compound; symmetry; system; method; remark; result
Cu2GeS3 (copper germanium sulfide); No. 36; (010)-oriented surface, 9.6 Å thin film; SevenNet-0 (machine-learned potential); -; surface energy γ 0.3 J/m²
Rh2CoSe6; No. 12; -; DFT (r2SCAN); -; mean atomic volume 18 Å³/atom
Cs2MgCdSb2; No. 115; -; mBEEF; -; mean atomic volume 37 Å³/atom
In4N2PAs; No. 1; O-for-N substitution (site 1 of 2), substituted fraction x = 1/8; DFT (r2SCAN); doubtful: a label or description may not fit the structure that was computed; mean dopant–neighbour distance over the 4 closest atoms 2.507 Å
In6N2P3Sb; No. 6; neutral N-site vacancy (site 1 of 2), calculated in a cell of 24 atoms; DFT (r2SCAN); -; "mean radial displacement of the defect's first coordination shell (positive outward) -0.007 Å; maximum host-atom displacement 0.770 Å"
CsMnInCl6; P312; (11-20) surface, 9.8 Å film; r²SCAN+rVV10; -; ionization potential (IP) 6.4 eV
V4N3; I4/mmm; Ti substituting for V (5-fold site), 1 in 20; DFT-LDA; -; DOS near EF (about ±0.4 eV) 0.642 states/eV per atom
Np2Pt2In; P4/mbm; (100) surface, 11.4 Å film; DFT (PBEsol); -; net magnetization 1.5 μB per atom
Ta5WAl2C4; P-3m1; neutral Ta interstitial, 48-atom cell; DFT (r2SCAN); doubtful: the cells may differ in a second way, such as a distortion that only some of them made, so their differences needn't come from the stated change; DOS near EF (about ±0.4 eV) 0.303 states/eV per atom
Sc2Hf2Co3; No. 166; Zr-for-Sc substitution, substituted fraction x = 1/8; r²SCAN-L; -; DOS near EF (about ±0.4 eV) 0.622 states/eV per atom
Pb2SnSTeSe; Cmcm; -; hybrid DFT (HSE06); -; heat of formation -0.4 eV/atom
NaAlPO4F; No. 15; Ge-for-P substitution, substituted fraction x = 1/4; DFT (r2SCAN); -; "net spin magnetization integrated over the cell 1 μB; maximum spin magnetic moment on a single atom 0.307 μB"